Computed values

According to DFT-HSE06, iridium (I4/mmm) has an electronic density of states near the Fermi level (within about 0.2 eV) of 0.686 states/eV per atom and an average vF of 10.34 10⁵ m/s.
At the optB88-vdW level, Tl4GeSb2Te (I-42m) shows a V/N of 38.7 Å^3/atom.
At the DFT-r2SCAN level, Sc2BN3 (C2/m) shows a ρ_calc of 3.648 g/cm³, a nearest-neighbor distance averaged over all atoms of 1.752 angstrom, a lattice parameter a of 10.45 angstrom, a unit-cell edge length b of 2.893 angstrom, a c of 9.299 angstrom and a β (conventional cell) of 112.4 degrees.
At the PET-OMat-S (machine-learned potential) level, HfZr3Pd2 (P4mm) (remark: without LO-TO splitting) shows a highest phonon wavenumber at q = 0 (without LO–TO splitting) of 206 cm^-1.
At the mBJ level, Zn2SiGePAs3 (P1) (remark: doubtful) shows an average electron effective mass of 0.22 m_0.
According to DFT-PBEsol, RhPt2Zn (C2/m) has a V/N of 14.1 Å^3/atom.
According to HSE03, Ga5N2As3 (R3m) (at p = 3 GPa) has a V/N of 17.5 Å^3/atom.
At the optB88-vdW level, AgGa3As2Se2 (P-4m2) (remark: without LO-TO splitting) shows a highest phonon wavenumber at q = 0 (without LO–TO splitting) of 263 cm^-1.
According to DFT-PBEsol, NiIr3Co4 (C222) (remark: without LO-TO splitting) has a highest phonon wavenumber at q = 0 (without LO–TO splitting) of 268 cm^-1.
At the EAM (force field) level, Ta2W3Ti2 (R-3m) (remark: without LO-TO splitting) shows a highest phonon wavenumber at q = 0 (without LO–TO splitting) of 255 cm^-1.
According to PET-MAD-S 1.6 (machine-learned potential), La3ZnSn2 (P4/mmm) has a bulk modulus of 47 GPa.
According to PET-OMAD-S (machine-learned potential), TiPd2In (Fm-3m) has a bulk modulus of 151 GPa.
Experimentally, GaN (P63mc) has a shear modulus of 118 GPa and a Young's modulus of 295 GPa (nanoindentation). According to DFT-r2SCAN, rock salt gallium nitride has a G_Hill of 164.5 GPa, a VRH Young's modulus of 403.5 GPa, an elastic modulus C11 of 375.6 GPa, an elastic modulus C12 of 180.6 GPa and an elastic modulus C44 of 233.6 GPa.
At the DFT-PBEsol level, ScMnCo4 (F-43m) shows a bulk modulus of 166 GPa.
At the vdW-DF3-opt1 level, palladium dioxide (P-3m1) shows a bulk modulus of 80 GPa.
At the DFT-PBEsol level, ordered PbSe0.75Te0.25 (Cmmm) shows an E_form of -0.49 eV per atom.